{"formula": "gas-phase dissociation SnF4(PMe3)⁺ → SnF3(PMe3)⁺ (as loosely held pieces) + F", "xc": "ωB97M-V//ωB97X-D3(BJ)", "remark": "not checked against measurements", "reaction energy for dissociation at 0 K [eV]": 0.77}